First-principles data

monoclinic Li4Pb2S5O (Cm, No. 8); DFT-r2SCAN; hole effective mass (harmonic mean over directions) 1.336 m0
monoclinic Ga7AlN8 (Cm, No. 8), under an applied pressure of 4 GPa; DFT-PBEsol; hole effective mass (harmonic mean over directions) 0.543 m0
Li4HF3 (Pm-3m), -0.75% uniaxial strain along [111]; DFT-HSE06 (remark: doubtful: the differences between the cells may be largely numerical noise or rounding); hole effective mass (harmonic mean over directions) 2.078 m0
Rb3SbO4 (Imm2); HLE16 (remark: doubtful); hole effective mass (harmonic mean over directions) 5.408 m0
tin disulfide, 2D form, ε_biax = -1.2% in plane; DFT (LDA); hole effective mass (harmonic mean over directions) 0.421 m0; strain energy 3.797 meV/atom; average in-plane stress (tensile positive) -1.235 N/m
orthorhombic carbon diselenide (Pbcn, No. 60); rev-vdW-DF2 (remark: doubtful); hole effective mass (harmonic mean over directions) 0.721 m0
monoclinic C31H19N3 (Cc, No. 9), under an applied pressure of 3 GPa; r2SCAN+D3(BJ); hole effective mass (harmonic mean over directions) 2.394 m0
triclinic C5H9NO6S (P-1, No. 2), uniaxially strained by +3% along [001]; DFT (LDA) (remark: doubtful); hole effective mass (harmonic mean over directions) 6.967 m0
Nb9AsO25 (P4/n); r2SCAN+rVV10; hole effective mass (harmonic mean over directions) 3.978 m0
LaLuO3 (P3m1); DFT-PBEsol; hole effective mass (harmonic mean over directions) 1.148 m0; Hill-averaged shear modulus GH 32.18 GPa; polycrystalline Young's modulus (Hill) 89.47 GPa; elastic modulus C11 224.9 GPa; elastic modulus C12 153.3 GPa
tetragonal red lead, biaxial ε∥ = +2%, (100) plane; DFT-r2SCAN (remark: doubtful); hole effective mass (harmonic mean over directions) 1.151 m0
Pb2Cd2SnSe5 (P-1); revTPSS; hole effective mass (harmonic mean over directions) 0.380 m0
triclinic C6Al2Cl10N2S4 (P-1, No. 2); rVV10 (remark: doubtful); hole effective mass (harmonic mean over directions) 2.660 m0
trigonal ScAl3S4F4 (P3m1, No. 156); GAM (remark: doubtful); hole effective mass (harmonic mean over directions) 3.289 m0
rhombohedral LaAlS3 (R-3c, No. 167); DFT-PBEsol; hole effective mass (harmonic mean over directions) 0.454 m0
triclinic C2H6N10O2 (P-1, No. 2); r2SCAN+D4 (remark: doubtful); hole effective mass (harmonic mean over directions) 4.386 m0